First-principles data

Within rVV10, a two-dimensional (2D) nanosheet of CdCl2 (cadmium(II) chloride) (space group R-3m) (1 monolayer) is found to have a formation energy of -1.21 eV per atom. Germanium substituting for indium in Na3AgIn2 intermetallic (space group Fd-3m) (1 out of 8) was studied in DFT (PBEsol), where its density of states within about 0.4 eV of the Fermi level equals 0.341 states/eV per atom. Within DFT (PBE), spinel MgRh2O4 (remark: doubtful) is found to have a mean electronic relative permittivity of 7.091. Within DFT (PBEsol), GeSi2N4 (space group P21/m) is found to have a lattice constant a of 7.744 Å, a lattice constant b of 2.966 Å, a lattice constant c of 7.775 Å, a density of 3.954 g/cm³, a mean distance to the nearest neighbour of 1.749 Å and a β of the conventional cell of 119.6 °. YScSi2O7 (space group C2) was studied in DFT (PBE), where its shear modulus (Hill average) equals 63.57 GPa, its Young's modulus (Hill average) equals 166.2 GPa, its energy of mixing from Sc2Si2O7 and Y2Si2O7 in the C2/m structure equals 0.180 meV/atom, its Poisson's ratio (Hill average) equals 0.307, its longitudinal speed of sound in a polycrystal equals 7.895 km/s and its transverse speed of sound in a polycrystal equals 4.167 km/s. A sheet of H2NiO2 (space group P-3m1) (3 layers) was studied in DFT-LDA, where its ionization energy equals 2.24 eV. The (11-20) face of VSe (vanadium monoselenide) (space group P6_3/mmc) (slab thickness = 7.3 Å) was studied in DFT (PBE) (remark: not the ground state), where its density of states within about 0.4 eV of the Fermi level equals 0.910 states/eV per atom, its spin polarisation near the Fermi level equals 55.62 % and its largest spin moment on one atom equals 3.008 μB. Within DFT (PBEsol), the (11-20) face of chromium zinc telluride CrZnTe2 (space group R-3m) (slab thickness = 7.9 Å) (remark: not the ground state) is found to have a surface energy of 0.56 J/m². Within DFT (PBE), ZrBrCl (space group P4/nmm) is found to have a volume of 23.2 Å³ per atom. Sc2Al (space group P63/mmc) was studied in DFT-LDA (remark: doubtful: it includes the strain energy of another functional's geometry), where its formation energy equals -0.35 eV per atom. Within DFT (PBE), a neutral H interstitial in Li2TaNbO6 (space group R3) (40-atom cell) is found to have a net spin moment of the cell of 1 μB and a largest spin moment on one atom of 0.269 μB. ordered Mg0.5Zn0.5O (space group P3m1) was studied in DFT (PBEsol), where its lattice constant a equals 3.265 Å, its lattice constant c equals 5.124 Å, its density equals 4.271 g/cm³, its mean distance to the nearest neighbour equals 1.971 Å and its shortest distance between two atoms equals 1.964 Å.